compound & space group & system & theory & remark & result \\
\hline
Ga$_{4}$NPAs$_{2}$ & P$\bar{4}$2m, #111 & - & DFT-LDA & - & density of states within about 0.2 eV of the Fermi level 0.083 states/eV per atom \\
Fe$_{2}$RuZn$_{3}$ & P4/mmm, #123 & fixed Fe$_{2}$RuAl$_{3}$ cell & HSE & doubtful: it relaxed to a cell whose proportions differ from the given one's by over 8% & density of states within about 0.2 eV of the Fermi level 0.307 states/eV per atom; spin polarisation near the Fermi level -24.90 %; largest spin moment on one atom 3.213 μB \\
MoIr$_{5}$ & Cmmm, #65 & - & HSE & - & density of states within about 0.2 eV of the Fermi level 0.484 states/eV per atom; shear modulus (Hill average) 239.7 GPa; Young's modulus (Hill average) 594.3 GPa; Poisson's ratio (Hill average) 0.240; longitudinal speed of sound in a polycrystal 5.819 km/s; transverse speed of sound in a polycrystal 3.405 km/s \\
BaTeSe2 & P4mm & +2% biaxial strain in the (001) plane & LAK & doubtful: the k-points may have missed a band edge, or a crossing of bands & density of states within about 0.2 eV of the Fermi level 0.057 states/eV per atom \\
NbMoSi$_{2}$C$_{4}$ & P3m1, #156 & at 4 gigapascals & HSE & - & density of states within about 0.2 eV of the Fermi level 0.318 states/eV per atom \\
ZrNi2Si2 & I4/mmm & +1.5% uniaxial strain along [001], other dimensions held & MS1 & - & density of states within about 0.2 eV of the Fermi level 0.567 states/eV per atom; energy relative to the unstrained cell 2.729 meV/atom; uniaxial stress, positive in tension 4.070 GPa \\
HfW$_{2}$Si$_{2}$C$_{5}$ & R3m, #160 & - & r²SCAN & doubtful: the average over energy may be far from the value at the Fermi level itself, and can even change the other way & density of states within about 0.2 eV of the Fermi level 0.315 states/eV per atom \\
Mo6GeSi2 & P-62m & - & GGA-PBEsol & - & density of states within about 0.2 eV of the Fermi level 0.586 states/eV per atom \\